Simulation summary

NaVTeO5 (P21/c) by r2SCAN -> hole mass (at 15° from the normal to the bc plane) 2.2 m_e, hole mass (at 15° from c) 3.5 m_e, hole mass (along b) 8.8 m_e
Ge2As2O7 (P-1, no. 2) by r2SCAN -> hole mass (at 5° from b) 21 m_e, hole mass (at 4° from c) 42 m_e